DFT results

When the reaction O-H* + Hf(OtBu)4 → O-Hf(OtBu)3* + tBuOH (Hf(OtBu)4 = tetrakis(tert-butoxo)hafnium) at a full inhibitor layer of acetylacetone (enol) (bound by Hacac + OH* → C5H7O2* + H2O; 3.3 per nm²), less one molecule per cell, on a-HfO2 slab with 6.7 surface OH per nm² (A = 1.19 nm², P = 10 Pa) is calculated with transition-state theory on HSE06-D3(BJ)//r²SCAN+rVV10 (remark: not checked against measurements; a surface atom is drawn up, over an unknown barrier; an unconfirmed saddle; one patch of a glass that a learned potential made; with estimated vibrations), the log10 of the reverse rate constant in s⁻¹ at 250 °C is 9.9 and the log10 of the reaction probability per impingement at T = 250 °C is -22.4.

When the reaction Ru(dmbd)(CO)3 → Ru(dmbd)(CO)2* + CO* (Ru(dmbd)(CO)3 = tricarbonyl(2,3-dimethylbutadiene)ruthenium) at a full inhibitor layer of trimethoxy(propyl)silane (bound by Si(nPr)(OMe)3 → SiC6H15O3* + ½ H2; 1.9 per nm²), less one molecule per cell, on bare Ru(0001) surface (A = 1.57 nm², P = 10 Pa) is calculated with transition-state theory on optB88-vdW//r²SCAN+rVV10 (remark: not checked against measurements; from a constrained structure, not a true saddle; with estimated vibrations), the log10 of the reverse rate constant in s⁻¹ at 250 °C is 11.2 and the log10 of the reaction probability per impingement at T = 250 °C is 0.0.

When the reaction MoCl5 → MoCl4* + Cl* at a full inhibitor layer of pyridine (bound by pyridine → C5H4N* + ½ H2; 4.5 per nm²) on clean TiN(100) (A = 1.78 nm², P = 10 Pa) is calculated with transition-state theory on optB88-vdW//r²SCAN+rVV10 (remark: not checked against measurements; each molecule is taken to wait as the bound ion; from a constrained structure, not a true saddle; the top may be a constrained point on the way into the layer; with estimated vibrations), the log10 of the reverse rate constant in s⁻¹ at 400 °C is 8.1.

We ran transition-state theory on rev-vdW-DF2//r²SCAN+rVV10 on the reaction SiH2I2 → SiH2I* + I* at a full inhibitor layer of butanethiol (bound by BuSH → C4H9* + S* + ½ H2; 2.7 per nm²) on bare W(110) surface (A = 1.48 nm², P = 10 Pa) (remark: not checked against measurements; from a constrained structure, not a true saddle; other bonds change too; the inhibitors move aside, over an unknown barrier; the top may be a constrained point on the way into the layer; with estimated vibrations) and found that its log10 of the reverse rate constant in s⁻¹ at 400 °C is -13.8.

When the reaction C3H7Cl2Si* + H2 → C3H8Cl2Si + H* at a full inhibitor layer of trichloro(propyl)silane (bound by Si(nPr)Cl3 → SiC3H7Cl2* + Cl*; 2.0 per nm²) on bare Cu(111) surface (A = 1.48 nm², P = 10 Pa) is calculated with transition-state theory on rev-vdW-DF2//r²SCAN+rVV10 (remark: r2SCAN+rVV10 missed its lab check on layers' densities and losses), the log10 of the reverse rate constant in s⁻¹ at 250 °C is 8.0, the k_B T² d ln k_des/dT for the gaseous product at 250 °C is 0.68 eV, the base-10 logarithm of the product desorption rate constant in s⁻¹ at 250 °C is 10.5 and the log10 of the reaction probability per impingement at T = 250 °C is -8.6.

We ran transition-state theory on optB88-vdW//r²SCAN+rVV10 on the reaction O-H* + Ru(EtCp)2 → O-Ru(EtCp)* + EtCpH (Ru(EtCp)2 = bis(ethylcyclopentadienyl)ruthenium) on amorphous MoO3 with 4.1 OH/nm² (model of the native oxide on Mo) (A = 1.46 nm², P = 10 Pa) (remark: r2SCAN+rVV10 missed its lab check on sticking probabilities; one patch of a glass that a learned potential made) and found that its log10 of the reverse rate constant in s⁻¹ at 250 °C is 7.7 and its log10 of the reaction probability per impingement at T = 250 °C is -2.9.

When the reaction O-H* + MoCl5 → O-MoCl4* + HCl on (101) face of α-cristobalite (SiO2) bearing 4.9 single silanol groups per square nanometer (A = 1.63 nm², P = 10 Pa) is calculated with transition-state theory on r²SCAN+rVV10 (remark: this method missed its lab check on sticking probabilities; a higher saddle may lie on the way), the log10 of the reverse rate constant in s⁻¹ at 250 °C is 12.7 and the log10 of the reaction probability per impingement at T = 250 °C is 0.0.

We ran transition-state theory on optB88-vdW//r²SCAN+rVV10 on the reaction [CH3S]* + Mo(CO)6 → [CH3S]Mo(CO)5* + CO at a full inhibitor layer of methanethiol (bound by MeSH → CH3S* + ½ H2; 7.8 per nm²) on bare Mo(110) (1.54 nm² cell, gas at 10 Pa) (remark: not checked against measurements; a product has no bond to the surface, and might desorb; from a constrained structure, not a true saddle; with estimated vibrations) and found that its log10 of the reverse rate constant in s⁻¹ at 250 °C is 3.3.

When the reaction FC6H4NH2 → C6H5FN* + H* (by N-H scission, opening one of the surface's Si-N bonds) on amorphous Si3N4 with 4.3 NH2 and 4.3 NH per nm² (1.16 nm² cell, gas at 10 Pa) is calculated with transition-state theory on rev-vdW-DF2//r²SCAN+rVV10 (remark: this method missed its lab check on sticking probabilities; a lower path may exist; its edge-sharing tetrahedra may be unusually reactive; one patch of a glass that a learned potential made; the slab has a lower form), the log10 of the reverse rate constant in s⁻¹ at 250 °C is 0.9.

When the reaction O-H* + Hf(NMe2)4 → O-Hf(NMe2)3* + HNMe2 (Hf(NMe2)4 = tetrakis(dimethylamido)hafnium) at a full inhibitor layer of pyridine (bound by pyridine + H* → C5H6N*; 1.4 per nm²) on a-TiO2 slab with 4.1 surface OH per nm² (A = 1.46 nm², P = 10 Pa) is calculated with transition-state theory on optB88-vdW//r²SCAN+rVV10 (remark: not checked against measurements; from a constrained structure, not a true saddle; includes a rearrangement of the surface; one patch of a glass that a learned potential made; the reference layer relaxed to a lower form; with estimated vibrations), the log10 of the reverse rate constant in s⁻¹ at 250 °C is 3.1.

We ran transition-state theory on optB88-vdW//r²SCAN+rVV10 on the reaction Hf(NO3)4 → HfN4O12* (with its ring open) on bare Co(0001) surface (A = 0.84 nm², P = 10 Pa) (remark: r2SCAN+rVV10 missed its lab check on sticking probabilities; a lower path may exist; a lower, reacted state exists) and found that its log10 of the reverse rate constant in s⁻¹ at 250 °C is -6.3 and its log10 of the reaction probability per impingement at T = 250 °C is 0.0.

When the reaction Hf(NEtMe)4 → C12H31HfN4* + H* (by C-H scission, with further changes of bonds; Hf(NEtMe)4 = tetrakis(ethylmethylamido)hafnium) on pristine C54-TiSi2(001) (A = 1.57 nm², P = 10 Pa) is calculated with transition-state theory on optB88-vdW//r²SCAN+rVV10 (remark: r2SCAN+rVV10 missed its lab check on sticking probabilities; other bonds change too; the slab has a lower form), the log10 of the reverse rate constant in s⁻¹ at 250 °C is 9.6 and the log10 of the reaction probability per impingement at T = 250 °C is 0.0.

When the reaction O-H* + Mo(NtBu)2(NMe2)2 → O-Mo(NtBu)2(NMe2)* + HNMe2 (Mo(NtBu)2(NMe2)2 = bis(tert-butylimido)bis(dimethylamido)molybdenum) at a full inhibitor layer of acetylacetone (enol) (bound by Hacac + OH* → C5H7O2* + H2O; 3.6 per nm²), less one molecule per cell, on a-Al2O3 slab with 7.2 surface OH per nm² (A = 1.11 nm², P = 10 Pa) is calculated with transition-state theory on ωB97M-V//r²SCAN+rVV10 (remark: not checked against measurements; a lower path may exist; one patch of a glass that a learned potential made; the slab has a lower form; with estimated vibrations), the log10 of the reverse rate constant in s⁻¹ at 250 °C is 8.3 and the log10 of the reaction probability per impingement at T = 250 °C is -19.5.

We ran transition-state theory on optB88-vdW//r²SCAN+rVV10 on the reaction MoO2Cl2 → MoO2Cl* + Cl* at a full inhibitor layer of bis(dimethylamino)dimethylsilane (bound by SiMe2(NMe2)2 → SiC6H17N2* + ½ H2; 1.2 per nm²) on bare Pt(111) surface (A = 1.67 nm², P = 10 Pa) (remark: not checked against measurements; from a constrained structure, not a true saddle; with estimated vibrations) and found that its log10 of the reverse rate constant in s⁻¹ at 400 °C is 11.6 and its log10 of the one-way (forward) rate per site in s⁻¹ at 400 °C, with no reverse reaction is 4.2.